Simulation summary

At the rev-vdW-DF2 level, Zn(C2H5)Cl adsorbed on the Ir (111) facet (remark: a bond is so stretched that an adsorbate may be little more than its pieces; some starts fell apart, so it may be short-lived) shows a shortest bond from adsorbate Zn to surface Ir of 2.65 Å, a shortest bond from adsorbate Cl to surface Ir of 2.36 Å, a Zn-C bond length within the adsorbate of 1.98 Å, a C-H bond length within the adsorbate of 1.10 Å and a C-C bond length within the adsorbate of 1.52 Å.